{"compound": "CaZnSiGeN4", "space_group": "I-4", "system": "+2% biaxial strain in the (001) plane, other dimensions held", "method": "r2SCAN", "total energy per atom referenced to zero strain [meV/atom]": 10.54, "average of the two in-plane principal stresses (tension taken as positive) [GPa]": 7.014}
{"compound": "Cd3MgZn2Se5Te", "space_group": "Cm", "system": "+1.5% shear deformation between [100] and [010]", "method": "PET-OMAD-S (machine-learned potential)", "total energy per atom referenced to zero strain [meV/atom]": 0.259, "stress in shear [GPa]": 0.196}
{"compound": "Co3Cu5", "space_group": "Pmm2", "method": "SevenNet-0 (machine-learned potential)", "bulk modulus B_0 [GPa]": 147}
{"compound": "Eu2Ta2O7", "space_group": "Cmcm", "method": "PBE+U", "maximum atom-resolved spin moment [μB]": 6.720}
{"compound": "ordered BaIn2.5Al1.5", "space_group": "P-4m2", "system": "at 1.5 GPa", "method": "r2SCAN", "volume per atom [Å³/atom]": 26.7}
{"compound": "Ir5Pd", "space_group": "P4/mmm", "system": "on the lattice of Pt5Pd", "method": "BLYP", "DOS near E_F (about ±0.2 eV) [states/eV per atom]": 1.402}
{"compound": "V5Mn6Si", "space_group": "Cmmm", "method": "r2SCAN", "remark": "doubtful", "calculated E_g [eV]": 0.00}
{"compound": "RbCeTe2", "space_group": "R-3m", "method": "HSE06", "maximum atom-resolved spin moment [μB]": 0.991}
{"compound": "Pt6GaGe", "space_group": "I-42m", "system": "-1.6% biaxial strain in the (001) plane", "method": "HSE06", "DOS near E_F (about ±0.2 eV) [states/eV per atom]": 0.426, "total energy per atom referenced to zero strain [meV/atom]": 5.487, "average of the two in-plane principal stresses (tension taken as positive) [GPa]": -3.720}
{"compound": "InB3AsSb3", "space_group": "Amm2", "method": "r2SCAN", "onset of the high-absorption region (α ≥ 10/μm) [eV]": 2.191, "spectral reflectance at 589 nm [%]": 37.04, "refractive index n (λ = 589 nm)": 4.068, "refractive index n (λ = 193 nm)": 1.294, "imaginary part of the refractive index at 193 nm": 2.761}
{"compound": "La4NiO8", "space_group": "Cmmm", "method": "PBEsol", "calculated E_g [eV]": 0.67}
{"compound": "MnFeSe2", "space_group": "P-4m2", "system": "+1.5% uniaxial strain along [001]", "method": "r2SCAN+D3(BJ)", "DOS near E_F (about ±0.2 eV) [states/eV per atom]": 0.472, "avg. Fermi velocity v_F [10⁵ m/s]": 3.606, "spin polarisation in the vicinity of the Fermi level [%]": 0.30, "maximum atom-resolved spin moment [μB]": 2.771, "total energy per atom referenced to zero strain [meV/atom]": 0.502, "axial stress under uniaxial loading (tensile positive) [GPa]": 0.595}
{"compound": "Hf2Ti2SnS10", "space_group": "C2/m", "system": "at 2 GPa", "method": "HSE06+D3(BJ)", "calculated E_g [eV]": 0.97}
{"compound": "HfNi2Si2", "space_group": "I4/mmm", "system": "-1% uniaxial strain along [110]", "method": "PBEsol", "DOS near E_F (about ±0.2 eV) [states/eV per atom]": 0.538, "total energy per atom referenced to zero strain [meV/atom]": 0.867, "axial stress under uniaxial loading (tensile positive) [GPa]": -2.177}
{"compound": "Y2Ag2Al3", "space_group": "C2/m", "method": "r2SCAN+rVV10", "formation energy [eV atom⁻¹]": -0.44}
{"compound": "RbZnInCl6", "space_group": "P312", "system": "lattice parameters set to CsZnInCl6 values", "method": "SevenNet-0 (machine-learned potential)", "bulk modulus B_0 [GPa]": 14}